Simulation summary

a Ga dangling bond (backed by three N) near the interface of HfO2 on GaN(0001), 0.7 Å into the GaN from interface 1, the Ga face, (0001), of GaN against HfO2, total charge 0, reaction: Ga• + NH3 → Ga-NH2 + H; LC-ωPBE + transition-state theory with a kT/h prefactor (remark: one path at one site in one model; the released atom ends up bonded, not free; the path may cross electronic states; an end point may not be fully relaxed; may include a change elsewhere in the stack; more than one step, with one saddle converged; the products have a lower arrangement; the end differs between HSE06 and r2SCAN; not checked against measurements); log10 of the zero-point-corrected reverse rate per second (at 125 °C) 0.4; log10 of the zero-point-corrected reverse rate per second (at 400 °C) 5.7